compound, space group, system, functional, remark, result
Sr2LaTaO6, #148, -, B3LYP, -, calculated band-gap energy 5.51 eV
InGaAsBi, P3m1, -, HSE, -, calculated band-gap energy 0.00 eV
HfAl2Mn3, #123, -, MACE-MPA-0 (machine-learned potential), without LO-TO splitting, highest Γ-point phonon frequency 254 cm-1
Al4Se3S3, #8, -, HSE06+D3(BJ), -, volume per atom 20.3 Å³ per atom
Mg5Y, #65, applied [001]–[100] shear of +1.2%, MS-PBEl, -, DOS near E_F (about ±0.2 eV) 0.565 states/eV per atom; elastic strain energy 0.339 meV per atom; shear component of the stress tensor 0.369 GPa
HfGe3O8, Cmmm, -, DFT-LDA, -, enthalpy of formation -2.41 eV atom⁻¹
Ti3RuPd4, #123, -, GGA-PBEsol, -, bulk modulus K 197 GPa
Li2Cu2TiS4, I-42m, -, r²SCAN, -, "lowest optical phonon frequency at Γ (imaginary shown as negative) 85.70 cm-1; average lattice thermal conductivity at 300 K 3.983 W/m·K; lattice contribution to the thermal conductivity normal to the c axis at 300 K 4.720 W/m·K; κ_L,c(300 K) 2.510 W/m·K; Tr(κ_L)/3 at 300 K with zero isotopic mass variance 4.005 W/m·K"
HOF, #19, under 1 GPa, HSE06+D3, -, calculated direct band gap 6.439 eV
Pd6AgAu3Sn2, Cm, -, WC, -, volume per atom 16.4 Å³ per atom
MgLaAgGe2, #22, -, HISS+SOC, -, DOS near E_F (about ±0.4 eV) 0.349 states/eV per atom
AuCuAl, #40, -, r²SCAN, -, "DOS near E_F (about ±0.2 eV) 0.258 states/eV per atom; polarization-averaged intraband plasma energy 7.419 eV; bulk resistivity × MFP, directional mean 9.914 10⁻¹⁶ Ω m²"